Computed values

Calculations on the high-pressure orthorhombic iron tetraphosphide (110) surface (8.9-Å-thick slab) with r²SCAN yield a mean distance to the nearest neighbour of 2.161 Å, a distance between the film's outermost nuclei of 8.026 Å and a shortest distance between two atoms of 2.057 Å.

With GGA-PBEsol, we obtain for a (110) film of Ba2Zn (about 12 Å thick, with Hf for the outermost Ba) a mean distance to the nearest neighbour of 2.927 Å, a height between the outermost atoms of 8.049 Å and a distance from a replaced site to the nearest atom of the rest of the film of 2.686 Å.